Calculated properties

formula	case	method	remark	result
amorphous indium zinc oxide with an atomic In:Zn ratio of 5:1	In atom (bonded to 5 O; 3.78 Å from the defect) at an O vacancy (charge 0; the missing O was bonded to 3 In; nearest metals In at 1.6 Å, In at 1.9 Å, In at 2.1 Å, In at 3.6 Å and In at 3.6 Å)	HSE06 on r2SCAN geometries	such values missed their lab check, which had only other elements; a learned potential made the glass	QCC C_Q for In-115 242 MHz
ordinary Ge–Ge bond with 2 extra H atoms near the GeO₂/Ge(001) interface, with the GeO₂ nitrided	1.1 Å from interface 2 on the Ge side	HSE06	one site in one model; this method missed its lab check	Fermi contact coupling of 73Ge at the atom carrying the most spin, charge state +1 -284.0 MHz